* MgMoF6 (C2/m), sheet, 2 layers: r2SCAN+D3(BJ) computed bandgap energy 0.52 eV